First-principles data

Task: estimate the HSE06 + SOC result for the interface of GaSb with In0.375Ga0.625Sb, strained to GaSb (001).
Answer: conduction band offset of In0.375Ga0.625Sb with respect to GaSb -0.131 eV, valence band offset of GaSb with respect to In0.375Ga0.625Sb -0.129 eV, calculated band gap Eg of GaSb 0.589 eV and calculated band gap Eg of In0.375Ga0.625Sb 0.329 eV

Q: What does HSE06 + SOC give for Si0.09375Ge0.90625/Si0.625Ge0.375 on Si0.09375Ge0.90625(001)?
A: The conduction band offset of Si0.625Ge0.375 with respect to Si0.09375Ge0.90625 is -0.448 eV, the valence band offset of Si0.09375Ge0.90625 with respect to Si0.625Ge0.375 is 0.301 eV, the calculated band gap Eg of Si0.09375Ge0.90625 is 0.811 eV and the calculated band gap Eg of Si0.625Ge0.375 is 0.664 eV.

Q: What does HSE06 + SOC give for In0.0625Ga0.9375As0.875Sb0.125/Al0.25Ga0.75As on GaAs(001)?
A: The conduction band offset of Al0.25Ga0.75As with respect to In0.0625Ga0.9375As0.875Sb0.125 is 0.257 eV, the valence band offset of In0.0625Ga0.9375As0.875Sb0.125 with respect to Al0.25Ga0.75As is 0.392 eV, the calculated band gap Eg of In0.0625Ga0.9375As0.875Sb0.125 is 0.975 eV and the calculated band gap Eg of Al0.25Ga0.75As is 1.623 eV.

Task: estimate the HSE06 + SOC result for the interface of In0.125Al0.25Ga0.625Sb with InAs0.75Sb0.25, strained to GaSb (001).
Answer: conduction band offset of InAs0.75Sb0.25 with respect to In0.125Al0.25Ga0.625Sb -1.033 eV, valence band offset of In0.125Al0.25Ga0.625Sb with respect to InAs0.75Sb0.25 0.271 eV, calculated band gap Eg of In0.125Al0.25Ga0.625Sb 0.821 eV and calculated band gap Eg of InAs0.75Sb0.25 0.059 eV